clean Cu(111), reaction MoCl5 → MoCl4* + Cl* at a full inhibitor layer of butylphosphonic acid (bound by BuPO3H2 → PC4H10O3* + ½ H2; 5.4 per nm²), 1.48 nm² surface unit cell
functional: optB88-vdW//r2SCAN+rVV10
remark: not checked against measurements; the inhibitors move aside, over an unknown barrier
reaction energy (from the separated reactants to the adsorbed products): 1.36 eV

surface reaction CH3OH* → CH3O* + H* on the Ni-terminated δ-Ni2Si(100) surface (axes b < a < c)
functional: rev-vdW-DF2
remark: not checked against measurements
reaction energy (each species adsorbed separately): -0.28 eV

non-crystalline Si3N4 with 4.3 surface NH2 and 4.3 surface NH per square nanometer, reaction N-H* + Mo(NMe2)4 → N-Mo(NMe2)3* + HNMe2 (Mo(NMe2)4 = tetrakis(dimethylamido)molybdenum), 1.16 nm² surface unit cell
functional: rev-vdW-DF2//r2SCAN+rVV10
remark: not checked against measurements; a structure isn't fully relaxed; its edge-sharing tetrahedra may be unusually reactive; one patch of a glass that a learned potential made; the gaseous product is hardly bound there; the slab has a lower form
reaction energy (from the separated reactants to the adsorbed products): -0.16 eV

CH3CH(CH3)NCHCNC(CH2)CH3(a) → CH3CH(CH3)NCHC(a) + CH3C(CH2)N(a) at the Si-terminated NiSi2(111) surface
functional: r2SCAN+rVV10//rev-vdW-DF2
remark: not checked against measurements
reaction energy (each species adsorbed separately): 0.01 eV

clean a-HfO2, etch step *HfBr3 + HBr(g) → *HfBr3-Br + H (on 1 O) (HBr splitting its H-Br bond; once the site has reacted with 3 HBr), surface unit cell of 1.19 nm²
functional: ωB97M-V//r2SCAN+rVV10
remark: not checked against measurements; a surface atom is also pulled from its site; one patch of a glass that a learned potential made; other bonds change too; the product isn't quite the equation's
reaction energy (from the separated reactants to the product): -1.50 eV

dissociation of adsorbed CH3NH into adsorbed CH3 and NH on the Si-terminated (112) surface of tetragonal MoSi2
functional: RPBE//rev-vdW-DF2
remark: not checked against measurements
reaction energy (each species adsorbed separately): -0.64 eV

hydroxylated tetragonal SrTiO3(001), SrO-ended, with 3.3 OH that bridge two Sr and 3.3 lattice OH per nm², etch step *Sr + *OH + HCl(g) → *Sr-Cl + H2O(g) (HCl turning OH into H2O, with its Cl going to Sr), surface unit cell of 1.21 nm²
functional: RPBE//r2SCAN+rVV10
remark: not checked against measurements; the surface is metastable, as it has a lower form
reaction energy (from the separated reactants to the separated products): -0.66 eV
reaction energy (from the separated reactants to the separated products, at the best site found): -1.05 eV
reaction energy (from the separated reactants to the adsorbed products, before desorption): -1.33 eV

conversion of adsorbed BH3 and adsorbed chlorine into adsorbed BH2 and adsorbed HCl on Ru(0001)
functional: rev-vdW-DF2
remark: not checked against measurements
reaction energy (each species adsorbed separately): 2.08 eV

the reaction W(CO)* → W* + CO* on W(110)
functional: rev-vdW-DF2
remark: this method puts whole depositions too far uphill
reaction energy (each species adsorbed separately): 0.05 eV

a-Ta2O5, reaction Ta-O + HF → Ta-F + H-O of one molecule with one Ta-O bond, attack at the Ta of one TaO6 unit, 2.07 Å bond taken as typical, leaving O shared by 3 Ta at 106° and 106° to this bond
functional: r2SCAN+rVV10
remark: this method missed its lab check on reaction energies; a learned potential made the glass; other bonds change too; the search is unsure in glasses with a metal; the attacked bond doesn't fully break
reaction energy (from the free gas and the empty glass, negative if favourable): 0.37 eV

clean C54-TiSi2(001) surface, reaction [C4H7O]* + Hf(NMe2)4 → NMe2* + [C4H7O]Hf(NMe2)3* (Hf(NMe2)4 = tetrakis(dimethylamido)hafnium) at a full inhibitor layer of butanal (bound by butanal → C4H7O* + H*; 3.8 per nm²), 1.57 nm² surface unit cell
functional: optB88-vdW//r2SCAN+rVV10
remark: not checked against measurements; other bonds change too; the slab has a lower form
reaction energy (from the separated reactants to the adsorbed products): -0.14 eV

surface reaction Ti(NH)Br3_ads → Ti(NH)Br2_ads + Br_ads on TiN(100), N/Ti termination
functional: RPBE//rev-vdW-DF2
remark: this method puts whole depositions too far uphill
reaction energy (each species adsorbed separately): 0.19 eV

organosilicate glass (SiCOH) with 25% of the bridging O atoms replaced by CH2 (Si32C16O48H32 supercell), reaction Si-C + H2O → Si-OH + H-C of one molecule with one Si-C bond, single site chosen for a low-energy transition state: bond length 1.84 Å, Si under attack with 2 O and 2 C neighbors, departing C with 2 H and 2 Si neighbors and angles to the bond of 105°, 113° and 122°
functional: r2SCAN on r2SCAN+rVV10 geometries
remark: the same calculation in r2SCAN+rVV10 missed its lab check on reaction energies; the glass is a bond-switching model
reaction energy (from the free gas and the empty glass, negative if favourable): -0.48 eV

a-Hf2Si2O5N2, reaction Hf-O + H2O → Hf-OH + H-O of one molecule with one Hf-O bond, site-averaged over 3 representative bonds
functional: PBE0-D3(BJ) on r2SCAN+rVV10 geometries
remark: the same calculation in r2SCAN+rVV10 missed its lab check on reaction energies; a learned potential made the glass; the search is unsure in glasses with a metal; many such bonds gave no path; at some sites the attacked bond doesn't fully break
reaction energy (from the free gas and the empty glass, negative if favourable): 0.43 eV

a-GeSe2, reaction Se-Se + HF → Se-F + H-Se of one molecule with one Se-Se bond, at one 2.41 Å bond picked for a low transition state and for a low product, with the attacked Se bonded to 1 Ge and 1 Se, and the leaving Se to 1 Ge and 1 Se at an angle of 86° to the bond
functional: rev-vdW-DF2 on r2SCAN+rVV10 geometries
remark: the same calculation in r2SCAN+rVV10 missed its lab check on reaction energies; a learned potential made the glass
reaction energy (from the free gas and the empty glass, negative if favourable): 0.71 eV

surface reaction TiCl4(ads) + AlCl2(ads) → AlCl3(ads) + TiCl3(ads) on Al-terminated Al3Ti(110)
functional: rev-vdW-DF2
remark: this method puts whole depositions too far uphill
reaction energy (each species adsorbed separately): 0.20 eV

Si(100)-(2×1):F with one F on each dimer atom, etch step (*Si)2(*SiF)Si• + F2(g) → (*Si)2(*SiF)SiF + F(g) (the dangling bond taking F from F2), surface unit cell of 1.18 nm²
functional: RPBE//r2SCAN+rVV10
remark: not checked against measurements; other bonds change too
reaction energy (from the separated reactants to the separated products): -3.53 eV

the reaction Al(N(CH3)2)2I* → Al(N(CH3)2)2* + I* on Al-terminated Al3Ta(110)
functional: optB88-vdW//rev-vdW-DF2
remark: this method puts whole depositions too far uphill
reaction energy (each species adsorbed separately): 0.52 eV

surface reaction BCl(ads) → B(ads) + Cl(ads) on Mo(111)
functional: optB88-vdW//rev-vdW-DF2
remark: not checked against measurements
reaction energy (each species adsorbed separately): -0.79 eV

surface reaction AlH(CH3)2Cl_ads → AlH(CH3)2_ads + Cl_ads on RhAl(110), Al/Rh termination
functional: rev-vdW-DF2
remark: this method puts whole depositions too far uphill; a bond is so stretched that an adsorbate may be little more than its pieces
reaction energy (each species adsorbed separately): 0.05 eV

SiBr2Cl(ads) → SiBr2(ads) + Cl(ads) on Si-terminated Mo5Si3(110)
functional: optB88-vdW//rev-vdW-DF2
remark: not checked against measurements
reaction energy (each species adsorbed separately): -0.88 eV

Mo(NH3)Cl2(ad) → Mo(HCl)(NH2)Cl(ad) step on the Mo/N termination of β-Mo2N(001)
functional: r2SCAN+rVV10//rev-vdW-DF2
remark: this method puts whole depositions too far uphill
reaction energy (each species adsorbed separately): 1.49 eV

surface reaction CH3CH_ads → CH3C_ads + H_ads on CoAl(110), Al/Co termination
functional: RPBE//rev-vdW-DF2
remark: not checked against measurements
reaction energy (each species adsorbed separately): -0.77 eV

amorphous SiO2 surface with an OH density of 4.1 nm⁻², reaction O-H* + Hf(NMe2)4 → O-Hf(NMe2)3* + HNMe2 (Hf(NMe2)4 = tetrakis(dimethylamido)hafnium) at a full inhibitor layer of dichlorodimethylsilane (bound by SiMe2Cl2 + H* → SiC2H6Cl* + HCl; 2.8 per nm²), less one molecule per cell,, 1.45 nm² surface unit cell
functional: HSE06-D3(BJ)//r2SCAN+rVV10
remark: not checked against measurements; one patch of a glass that a learned potential made; the slab has a lower form
reaction energy (from the separated reactants to the adsorbed products): -1.79 eV
reaction energy (from the separated reactants to the separated products): -1.33 eV